First-principles data

## FeLaO₆SnSr (space group Pc)
r2SCAN+U results
bulk modulus: 168 GPa

## Al₂GeS (space group I4̄2d)
the study of doping limits (r2SCAN+rVV10, against HSE06's band edges) results
n-type dopability limit below the conduction-band minimum (CBM): 0.085 eV
p-type pinning level E_pin − E_VBM: 0.34 eV

## Cu₂P₂Th(101̄3) surface (space group P3̄m1)
DFT-r2SCAN results
surface energy γ: 0.80 J m-2

## CV₄ (space group I4₁/amd), neon in an interstitial position (Neᵢ)
DFT-r2SCAN results
binding energy of an extra neon atom to the host lattice: -5.61 eV
relaxation volume of one Ne interstitial: 9.6 Å3
difference in total cell magnetic moment (with minus without one interstitial Ne atom): 0.00 μB